DFT results

According to transition-state theory on HSE06-D3(BJ)//r2SCAN+rVV10, the reaction O-[C4H12NSi]* + Ru(dmpd)2 → O-Ru(dmpd)* + [C4H12NSi]dmpd (Ru(dmpd)2 = bis(2,4-dimethylpentadienyl)ruthenium) at a full inhibitor layer of bis(dimethylamino)dimethylsilane (bound by SiMe2(NMe2)2 + H* → SiC4H12N* + C2H7N; 2.1 per nm²) on a-SiO2 with an OH site density of 4.1 sites/nm² (lateral cell area 1.45 nm², under 10 Pa of gas) (remark: not checked against measurements; a higher saddle may lie on the way; a spectator ligand has slipped on or left its metal; one patch of a glass that a learned potential made; the slab has a lower form; with estimated vibrations) has a lg(r_net / s⁻¹) per site, competing pathways excluded, T = 150 °C of -50.8, a lg(r_net / s⁻¹) per site, competing pathways excluded, T = 250 °C of -41.4 and a lg(r_net / s⁻¹) per site, competing pathways excluded, T = 350 °C of -35.0. According to r²SCAN, an O atom (bonded to 1 In and 2 Zn; 3.67 Å from the defect) at interstitial H (charge +1; as a hydroxyl; nearest metals Zn at 2.4 Å, Zn at 2.5 Å, In at 2.7 Å, Ga at 3.5 Å and In at 3.6 Å) in a-InGaZnO4 (low density, 5.24 g/cc) (remark: not checked against measurements; a learned potential made the glass; without the cell's charged background, about 0.2 eV higher per unit of positive charge; with the core hole its sign may differ) has an O 1s BE shift (initial state only) vs. mean O BE of the defect-free film of 0.06 eV and an initial-state O 1s core-level binding energy shift relative to the same atom in the defect-free structure of 0.10 eV. According to r2SCAN ΔSCF on r2SCAN+rVV10 geometries, an N atom (bonded to 2 C) of intact adsorbed 1,2,4-triazole on H-covered Ru(0001) (θ = 1 ML, fcc sites) (adsorption density 0.99 nm⁻²) (remark: not checked against measurements) has an initial-state part of the N 1s shift (relative to N bonded to 2 C in gaseous triazole, after adding the adsorbate-free surface's work function) of 1.12 eV. According to r²SCAN, an O atom (neighbours Ga at 1.90 Å (which has 4 O), Zn at 1.94 Å (4 O), Zn at 1.98 Å (3 O), Zn at 2.05 Å (3 O); 3.17 Å from the defect) at an O vacancy (charge 0; the missing O was bonded to 4 Zn; nearest metals Zn at 1.5 Å, Zn at 1.8 Å, Zn at 1.9 Å, Zn at 3.2 Å and Zn at 3.3 Å) in amorphous mixed oxide of indium, gallium and zinc in the atomic proportions 1:1:4 (remark: not checked against measurements; a learned potential made the glass; with the core hole its sign may differ) has an O 1s BE shift (initial state only) vs. mean O BE of the defect-free film of 0.42 eV and an initial-state O 1s core-level binding energy shift relative to the same atom in the defect-free structure of -0.30 eV. According to r2SCAN+rVV10//rev-vdW-DF2, the Si(CH3)3(OH)/Mo(110) adsorption system (remark: the same calculation in rev-vdW-DF2 missed its lab check on binding energies) has an adsorption Gibbs free energy ΔG_ads(T, p) at T = 200 °C and p = 10 Pa, harmonic approximation of 0.10 eV, an adsorption Gibbs free energy ΔG_ads(T, p) at T = 300 °C and p = 10 Pa, harmonic approximation of 0.35 eV and an adsorption Gibbs free energy ΔG_ads(T, p) at T = 400 °C and p = 10 Pa, harmonic approximation of 0.59 eV. According to r2SCAN+rVV10, the reaction HCl(g) → HCl(surface, split or whole) on initially clean m-HfO2(-111) with an adsorbed HCl density of 10.7 × 10¹⁴ cm⁻² (1.31 nm² supercell) (remark: not checked against measurements; a rebuilt layer, which a real surface needn't reach) has a mean reaction energy between zero coverage and this coverage of -1.12 eV and an interval-averaged reaction energy (coverage from 6.9/nm² to the current coverage) of -0.36 eV. According to ωB97M-V//r2SCAN+rVV10, SiH4 adsorbed on H-terminated Si(110), with one H on each top Si atom (0.80 intact molecules per nm²) (remark: not checked against measurements) has an E_slab+ads − E_slab − E_ads,free of -0.19 eV. At the HSE level, interstitial Ge (Ge_i) in zinc blende SiGe (an ordered alloy, charge +1, spin 1/2, about Cs symmetry, nucleus: Si with 4 Ge at 2.40 to 2.41 Å, 4.58 Å from the atom with the most spin, mean of 2 alike) (remark: this charge is never the stable one) shows a local spin population from Voronoi analysis of 0.027 electrons, a PAW-sphere s spin population of the atom of 0.006 electrons and a N_p↑ − N_p↓ in the atom's PAW sphere of 0.008 electrons.